* amorphous In-Ga-Zn oxide (In:Ga:Zn = 10:1:1), O atom (neighbours Ga at 1.84 Å (which has 4 O), In at 2.05 Å (6 O), In at 2.10 Å (5 O); 3.77 Å from the defect) at interstitial H (charge -1; as H on metal; nearest metals Zn at 1.9 Å, Ga at 2.0 Å, In at 2.1 Å, In at 3.1 Å and In at 3.1 Å): HSE06 ΔSCF on r2SCAN geometries (remark: not checked against measurements; a learned potential made the glass; usually not the lowest form at this charge; without the cell's charged background, about 0.2 eV higher per unit of positive charge) oxygen 1s core-level binding energy minus its mean value in the film without defects -0.04 eV
* aqueous reaction with reactants HF and Zr(OH)₃(OSiF₃) and products SiF₄ and Zr(OH)₄, 1 M undissociated species in pure water, implicit solvent only: r2SCAN-D4/SMD//B3LYP-D4 (remark: checked against only a few measurements; the continuum hydrates HF too weakly) free-energy change ΔG from reactants to products at 25 °C 8.6 kJ mol⁻¹
* clean Si(001)-(2×1) surface, ε_xx = ε_yy = +3.0%, reaction In (adatom) + Si (top layer) → In (top layer) + Si (adatom) (an adatom's exchange into the top layer), A = 2.51 nm² per surface cell: HSE06-D3(BJ)//r2SCAN+rVV10 (remark: not checked against measurements; a bare dimer is flat rather than buckled in some state; a structure isn't fully relaxed; its electronic state is in doubt; on this stretched face a flat dimer may be lower) activation barrier 1.65 eV, reverse barrier 0.84 eV
* tetragonal (P42/nmc) ZrO2 with N on 3.12% of the anion sites and Cl on 3.12% of the anion sites, stress-free, Zr32O60N2Cl2 cell: DFT-HSE06 (remark: not checked against measurements; the tetragonal cell is distorted, and is tetragonal only on average) mean electronic dielectric constant 4.78
* anatase TiO₂(101) fluorinated to 10.3 F per nm², reaction Ti* + 4 F* + 4 SiI4(g) → Ti vacancy + TiI4(g) + 4 SiFI3(g) at a top Ti atom (originally bonded to 4 O and 2 F), surface area of 1.16 nm² per cell: RPBE//r2SCAN+rVV10 (remark: r2SCAN+rVV10 missed its lab check on which materials etch) overall energy of reaction per atom etched 0.54 eV
* F⁻ attack on a Si(OSiH₃)(OH)₂-OSiH₃ cluster representing SiO₂ with Si–O bond rupture in aqueous medium, no additional explicit waters, 1 M etchant, associative pathway: LC-ωPBE-D3(BJ)/SMD//B3LYP-D4 (remark: this method missed its lab check; with so few waters the separated reactants lie too high, so the etchant seems too reactive) complexation free energy at 25 °C (reactant complex minus separated reactants) -37.1 kJ mol⁻¹, ΔG of TS1 for Si-F bond formation at 25 °C with respect to the separate reactants -16.2 kJ mol⁻¹, Gibbs energy of the addition intermediate at 25 °C measured from the isolated reactants -43.0 kJ mol⁻¹, relative free energy of TS2 at 25 °C (Si-O cleavage, separated reactants taken as zero) 3.2 kJ mol⁻¹, G_rel of the product complex (25 °C, reference: infinitely separated reactants) -25.0 kJ mol⁻¹
* rhombohedral Bi2Se3 (R-3m), interstitial F, with the pure elements as reservoirs: r2SCAN+rVV10 with HSE06 band edges (remark: a lower state may be missing; not checked against measurements) formation energy (E_F = E_g/2) -2.05 eV, favoured charge state with the Fermi energy at the middle of the band gap -1 e
* Mo/o-Hf₀.₅Zr₀.₅O₂/Mo stack in short circuit ((001)-oriented Pca2_1 film, (110)-oriented metal), 8 cation planes, ordered alloy film, bcc Mo strained in-plane to the film, monodomain with abrupt interfaces, P from cubic fluorite, top electrode's first atomic layer swapped entirely for W, up-polarized (toward the top interface): r2SCAN+rVV10 (remark: not checked against measurements) zero-field out-of-plane polarisation of the structure at the film centre, referenced to the cubic fluorite phase 57.6 μC/cm2, electric displacement field (D) at the film midplane 58.7 μC/cm2, out-of-plane strain ε_33 at the film's midplane (reference: bulk at the same in-plane lattice) -0.2 %, average out-of-plane polar displacement of cations relative to anions in the bulk 0.29 Å
* the gas-phase dissociative ionization e⁻ + Sc(NH2)(OiPr)2 → Sc(NH2)(OiPr) + OiPr⁺ (rearranged) + 2 e⁻: PBE0-D3(BJ)//ωB97X-D3(BJ) (remark: not checked against measurements) 0 K thermochemical limit for the reaction 10.53 eV
* an extra Ni atom in amorphous AlN, charge 0, mean over cells' lowest sites: HSE06 on r2SCAN geometries (remark: not checked against measurements; a learned potential made the glass) insertion energy relative to an isolated Ni atom -2.63 eV
* first Si-N cleavage intermediate (silicon nitride cluster model SiF₃-N(SiH₃)₂, etchant HF, aqueous), 1 further explicit water, etchant at 1 mol/L, associative path; at this point: adduct: ωB97M-V/SMD//B3LYP-D4 Wiberg bond order between the central Si and the leaving N 0.75, partial charge on the central Si from IAO population analysis 2.00 e, IAO charge on the leaving N -1.34 e
* lateral O transport along the coincidence interface of the (111) face of Rh with the Si-terminated (111) face of 3C-SiC, 4:3 coincidence cell, rotation angle 30°, SiC strained by 0.7% and 0.7%: RPBE (remark: the same calculation in r2SCAN missed its lab check; an idealized interface) excess energy of O on a substitutional site over the most favorable O configuration there 0.00 eV, energy of the O interstitial relative to the lowest-energy O configuration there 0.09 eV
* vacuum-separated Hf₀.₅Zr₀.₅O₂ (101) slab containing 8 cation planes and constructed from the non-centrosymmetric orthorhombic structure (space group Pca2_1), polar c axis, layer-by-layer Hf/Zr ordering, 3 adsorbed HF per face per 37 Å² surface unit cell: r2SCAN+rVV10 (remark: not checked against measurements; it may have no barrier to the lower form; sensitive to the arrangement of H; only metastable) vacuum level of the positively polarized surface relative to the negatively polarized surface -2.49 eV
* otherwise uncovered (110) surface of GaAs, reaction AsH2C(CH3)3(g) + Cl* → AsHC(CH3)3* + HCl(g) (exchange with a surface group; the molecule's H atom bonds to the surface group's Cl atom, and the rest of the molecule stays on the surface) at a surface Ga atom, As-H at a neighbouring site, 1.35 nm² periodic surface cell: ωB97M-V//r2SCAN+rVV10 (remark: not checked against measurements; no saddle was found) activation barrier relative to the adsorbed state 1.92 eV
* gaseous MnCp(CO)2(N2), name: dicarbonyl(cyclopentadienyl)(dinitrogen)manganese: ωB97M-V//ωB97X-D3(BJ) Mn 3d contribution to the orbital from which the electron is removed in vertical ionisation 74 %, C 2p contribution to the orbital from which the electron is removed in vertical ionisation 12 %, N 2p contribution to the orbital from which the electron is removed in vertical ionisation 7 %, O 2p contribution to the orbital from which the electron is removed in vertical ionisation 5 %, root-mean-square (RMS) radius of the orbital from which the electron is removed in vertical ionization 1.5 Å
* HCO adsorbed on Mo(110) precovered with 6.2 Br per nm², 1.12 nm² cell: rev-vdW-DF2 nearest-neighbour C_ads–Mo_surf distance 2.13 Å, nearest-neighbour O_ads–Mo_surf distance 2.13 Å, intramolecular C–H bond length of the adsorbed species 1.10 Å, intramolecular C–O bond length of the adsorbed species 1.41 Å
* NbN (P-6m2), Bi migration by the vacancy mechanism, on Nb's site, paired with a vacancy of Nb: optB86b-vdW on r2SCAN geometries (remark: not checked against measurements; activation energies built on it missed their lab check) migration barrier within the (001) plane 3.12 eV, upper-bound activation energy for migration in three dimensions 3.45 eV, maximum saddle-point energy of the dopant-moving jumps, with the lowest dopant–vacancy pair as zero 1.70 eV
* Nb₄N₃ (I4/mmm, tetragonal), vacancy-mediated indium diffusion, substituting for Nb, as a complex with a vacant Nb site: DFT-r2SCAN (remark: not checked against measurements; activation energies built on it missed their lab check) migration barrier within the (001) plane 3.87 eV, upper-bound activation energy for migration in three dimensions 4.29 eV, maximum saddle-point energy of the dopant-moving jumps, with the lowest dopant–vacancy pair as zero 2.61 eV
* gaseous La(NCO)3, name: tris(isocyanato)lanthanum: binary-encounter-Bethe (BEB) theory on G0W0 levels//ωB97X-D3(BJ) (remark: not checked against measurements) total EI cross section (100 eV) 19.0 Å², total EI cross section (200 eV) 15.9 Å², total EI cross section (500 eV) 9.76 Å², total EI cross section (1000 eV) 6.02 Å²
* amorphous In-Ga-Zn oxide (In:Ga:Zn = 2:1:3), Zn atom (bonded to 4 O; to 5 O without the defect; 3.57 Å from the defect) at an O vacancy (charge 0; the missing O was bonded to 3 In and 1 Zn; nearest metals Zn at 1.9 Å, In at 1.9 Å, In at 2.1 Å, In at 2.3 Å and Ga at 3.3 Å): DFT-r2SCAN (remark: not checked against measurements; a learned potential made the glass; with the core hole its sign may differ) initial-state Zn 1s core-level shift (CLS) from the mean Zn binding energy in the defect-free film -0.18 eV, initial-state ΔBE(Zn 1s) vs. the same atom without the defect 0.05 eV
* HfSi₂ (Cmcm, orthorhombic), freestanding (010) thin film (t = 2.43 nm), 16 atomic planes, both surfaces ending in Si 2.10 Å above the adjacent Hf plane as cut: DFT-r2SCAN (remark: not checked against measurements) energy per atom relative to the bulk crystal at 0 K (excess atoms referenced to diamond-structure Si) 0.163 eV atom⁻¹, surface energy per nominal area at 0 K (excess atoms referenced to diamond-cubic Si) 1.96 J/m²
* cassiterite (SnO₂), indium–antimony defect pair (In(Sn)–Sb(Sn)), charge +1, spin 1/2, about Cs symmetry, nucleus: In with 6 O at 2.10 to 2.28 Å, part of the defect, 2.28 Å from the atom with the most spin: PBEsol on HSE06 geometries (remark: the isotropic part lacks core polarization) A_iso(¹¹⁵In) -53.5 MHz, anisotropic ¹¹⁵In hyperfine interaction constant b (A∥ = a + 2b) -1.15 MHz
* (110)-oriented SrTiO₃/CaTiO₃ perovskite superlattice, 3 and 1 cation planes in turn, stress-free, space group Pnc2, pseudocubic axes a ≤ b: r2SCAN+rVV10 (remark: this method missed its lab check; the cell is polar, so this may be a frozen ferroelectric's response; omits the quantum motion that keeps real SrTiO3 non-polar) wavenumber of the soft transverse optical phonon polarised along a 65 cm-1, soft-mode wavenumber along b 65 cm-1, soft-mode wavenumber along c 70 cm-1, fraction of the a-axis ionic permittivity due to the soft mode 0.50, fractional soft-mode contribution to ε_ion along b 0.50, soft-mode share of the c-axis lattice permittivity 0.42
* Ru substituting for Si at the coincidence interface of tetragonal MoSi2(110) with Ta-terminated WC-type TaN(0001), most stable site, one solute atom per 0.71 nm², matched at 4:9 surface cells, rotated by 0.1°, TaN strained by 2.8% and 2.5%: DFT-r2SCAN (remark: an idealized interface, with no sites tried inside the TaN; may not be fully relaxed) nearest Si neighbor distance of the Ru solute 2.45 Å, nearest Ta neighbor distance of the Ru solute 2.55 Å, nearest Mo neighbor distance of the Ru solute 2.72 Å, net Bader charge of the Ru solute -0.90 e, on-site moment of the Ru solute by Hirshfeld population analysis 0.00 μ_B, Voronoi cell volume of the Ru solute 14.4 Å3
* amorphous Si₃N₄ with 4.3 NH₂/nm² and 4.3 NH/nm², band of the symmetric C-H stretch of CH3 bonded to Si (3 modes per cell) at the reacting site after the step N-H* + SiMe3(NMe2) → N-SiMe3* + HNMe2, in-plane cell area of 1.2 nm²: rev-vdW-DF2 (remark: such values missed their lab check in r2SCAN+rVV10; one small patch, and a learned potential made the glass; the product may have lower forms) harmonic band position averaged over modes with intensities as weights 2921 cm-1
* monoclinic HfO₂, lutetium–lutetium defect pair (Lu(Hf)–Lu(Hf)), μ_tot(q = 0) = 0 μB, μ_tot(q = -1) = 1 μB, q = -1 in a metastable atomic configuration: HISS (remark: one charge is never the lowest (negative U); the carrier changes its orbital on the way; one vibration describes it poorly; the host also self-traps holes; such barriers missed their lab check, and real ones can be far lower) hole capture barrier E_b (classical, CCD, initial charge state q = -1) 0.93 eV
* AlH(CH₃)Cl* → AlH(CH₃)* + Cl* on the Al-terminated NiAl(100) surface: optB88-vdW//rev-vdW-DF2 (remark: the same calculation in rev-vdW-DF2 missed its lab check) energy barrier for the surface reaction from the adsorbed initial state 0.17 eV, E_a,app (from the gas-phase reactant) -2.39 eV
* BN (F-43m), Si on B's site, net spin 1 μB at charge 0 and 0 μB at charge -1: DFT-HSE06 (remark: one charge is never the lowest (negative U)) offset ΔQ of the potential energy curve minima for charge states 0 and -1 2.57 amu^½ Å, maximum displacement of any atom between the q = 0 and q = -1 geometries 0.49 Å
* bare Rh(111) slab, surface Rh atom (bonded to 9 Rh, and to Mo of the adsorbate; level with the adsorbate-free surface's top heavy atom) beside intact adsorbed MoOCl4, θ = 1.01 nm⁻²: r2SCAN on r2SCAN+rVV10 geometries (remark: at best metastable, as a reacted form is lower) ground-state QTAIM charge of Rh -0.21 e, Bader charge of Rh with the core hole (hole charge included) -0.29 e
* Al2O3 on Si(001), O atom (bonded to 1 H at 0.99 Å and 2 Al at 1.78 to 1.79 Å; bonded to the added H; 2.1 Å into the amorphous Al2O3 from the interface) at interstitial H (charge +1; 1.5 Å into the amorphous Al2O3 from the interface) in a stack: PBEsol ΔSCF on HSE06 geometries (remark: atoms' shifts narrowly missed their lab check; one small model of the interface) O 1s binding energy shift relative to the average inside the defect-free amorphous Al₂O₃ 2.23 eV, O 1s initial-state shift with respect to the average binding energy in the interior of the amorphous Al₂O₃ without the defect 1.87 eV, core-hole screening part of the oxygen 1s XPS peak shift from the mean position inside the defect-free amorphous Al₂O₃ layer 0.36 eV
* SiH₂Cl₂* dissociation into SiH₂Cl* and Cl* on Si-terminated Mo₃Si(110) with 17.7 preadsorbed Mo atoms per nm², in-plane cell area 1.35 nm²: harmonic transition-state theory on optB88-vdW//rev-vdW-DF2 (remark: the same calculation in rev-vdW-DF2 missed its lab check on clean surfaces' barriers; an adsorbed state may be short-lived; it may split as it lands; may be too fast, as any rise to the separated fragments isn't counted; a reactant or product has no intact minimum; further bonds break past the saddle) log10 of the rate constant of the forward reaction in s⁻¹ at 200 °C 12.3, log10 of the rate constant of the forward reaction in s⁻¹ at 300 °C 12.4, log10 of the rate constant of the forward reaction in s⁻¹ at 400 °C 12.4
* non-crystalline In-Zn oxide of metal composition In:Zn = 1:1, O atom (bonded to 3 In and 1 Zn at 1.99 to 2.20 Å), defect-free quenched configuration #5: LAK on r2SCAN geometries (remark: such values missed their lab check; a learned potential made the glass; the sign means little, as η is near 1) ¹⁷O quadrupolar coupling constant C_Q -1.26 MHz